Simulation summary

crystal	space group	system	theory	remark	electron work function [eV]	expt.
Li<sub>3</sub>Ga<sub>2</sub>(0001) slab	R-3m, rhombohedral	9.2 Å film	LDA	-	4.19	-
Pt3Hg	Pm-3m	(111) surface, 4.6 Å film	PBEsol	-	5.28	-
B2 MgLi	Pm-3m	(110) surface, 19.4 Å film	PBE	-	3.66	-
Hf2ZrC3	Immm	(001) surface, 5.0 Å film	PBE	-	3.71	-
TaNb<sub>3</sub>C<sub>2</sub>S<sub>4</sub>	-	sheet	rev-vdW-DF2	doubtful	5.77	-
MgNi<sub>2</sub>P(100) slab	Pnma, orthorhombic	9.6 Å film	PBEsol	-	3.52	-
HfZrN2	P-6m2	(11-20) surface, 7.9 Å film	PBEsol	-	3.87	-
rutile VO<sub>2</sub>(100) slab	P4<sub>2</sub>/mnm, tetragonal	9.1 Å film	LDA	-	5.89	VO2 (P21/c): work function 4.81 eV